- CoCl₂ (cobalt chloride) (No. 58): r²SCAN+rVV10 ΔHf -1.0 eV/atom [experimental value: CoCl2 (hexagonal, R-3m): formation enthalpy -325.5 kJ/mol (298 K)]
- EuAs2O4 (C2/m): r²SCAN magnetic moment per atom 0.0 μ_B/atom
- Ba-Pt-Zn-Al compound BaPt₃ZnAl₄ (No. 63): PBEsol average volume per atom 19 Å³ per atom
- cesium gallium oxide (CsGaO₂) (No. 64): r²SCAN average volume per atom 19 Å³ per atom
- Fr2MnF5 (C2): r²SCAN+U+rVV10 (remark: the magnetic order is undecided) highest magnetic moment on any atom 3.27 μ_B, saturation magnetization 0.30 T, ferromagnetic stabilization energy relative to the lowest competing magnetic order 0.0 meV per magnetic atom
- LiPdF3 (R3c): HSE06 highest magnetic moment on any atom 1.44 μ_B, saturation magnetization 0.00 T, ferromagnetic stabilization energy relative to the lowest competing magnetic order -60 meV per magnetic atom
- BaLuF5 (C2/c): r²SCAN crystal density 4.67 g/cm^3, energy above the lowest-energy combination of other phases 122 meV atom⁻¹, crystal binding energy relative to isolated atoms 5.75 eV/atom
- lanthanum iridium silicide (La₂IrSi₃) (No. 191): PBE average volume per atom 22 Å³ per atom
- Mn₂GeAs (No. 187): r²SCAN highest magnetic moment on any atom 3.49 μ_B, saturation magnetization 1.16 T, modulus of the electron spin polarization P(EF) 3 %, ferromagnetic stabilization energy relative to the lowest competing magnetic order 6.2 meV per magnetic atom
- Ir-Fe-Ga compound Ir₂FeGa (No. 225): PBE ΔHf -0.2 eV/atom
- La-Co compound LaCo₃ (No. 194): r²SCAN magnetic moment per atom 0.0 μ_B/atom
- sodium calcium hafnium hydride (Na₂CaHfH₈) (No. 82): HSE06 computed Eg^dir 4.11 eV
- Lu₃SeSF₅ (No. 160): G₀W₀@r²SCAN (with r²SCAN's spin-orbit coupling added) computed spin-orbit-corrected G0W0 minimum direct gap 4.17 eV, computed ΔEg (direct minus fundamental, SOC-corrected G0W0) 0.00 eV
- Zr-Ti-Pb compound Zr₂TiPb (No. 225): PBE crystal density 8.28 g/cm^3, crystal binding energy relative to isolated atoms 5.14 eV/atom, density of states at the Fermi level 0.50 per eV per atom
- Nb5MoN3 (Cm): r²SCAN average volume per atom 13 Å³ per atom
- CaMg2Cu3As3 (P4/nmm): HSE06 magnetic moment per atom 0.0 μ_B/atom
- Li2Mn2OTe2 (I4/mmm), element: Mn: r²SCAN+U+V (U and V by linear response) maximum local magnetic moment (r2SCAN+U+V) 4.18 μ_B
- InGe3Te (P-3m1): r²SCAN+rVV10 ΔHf -0.1 eV/atom
- SrMn₄As₂Te₂ (No. 139): r²SCAN+rVV10 computed E_gap 0.6 eV
- ScRu4Si3 (P4/mmm): r²SCAN magnetic moment per atom 0.0 μ_B/atom
- Nb2Mn3Ga (P63/mmc): PBE average volume per atom 14 Å³ per atom
- Li2VO3 (R-3c): r²SCAN average volume per atom 8 Å³ per atom
- copper nickel oxide (CuNi₂O₄) (No. 2): r²SCAN average volume per atom 10 Å³ per atom
- CrFe2SnGe2 (Cmmm): r²SCAN ΔHf 0.0 eV/atom
- FeRhO3 (R-3): r²SCAN with spin-orbit coupling in second variation r2SCAN orbital moment on the atom with the largest magnetic moment 0.028 μ_B
- copper nickel manganese oxide (CuNi₃MnO₅) (No. 8): r²SCAN+U ΔHf -1.3 eV/atom
- Pt5ZnSi (P4/mmm): r²SCAN modulus of rigidity 79 GPa, Young's modulus 212 GPa
- barium lanthanum manganese oxide (BaLaMn₂O₆) (No. 225), transition: Curie: PBE linear response Weiss temperature from linear-response exchange parameters -45 K
- Ba3W2O9 (P-3m1): HSE06 computed Eg^dir 4.31 eV
- Nb4CoSi (P4/mcc): r²SCAN modulus of rigidity 108.1 GPa, Young's modulus 275 GPa
- ScRuZn (Cmcm): r²SCAN computed E_gap 0.0 eV
- calcium nickel manganese oxide (CaNi₃Mn₄O₁₂) (No. 146): r²SCAN magnetic moment per atom 0.3 μ_B/atom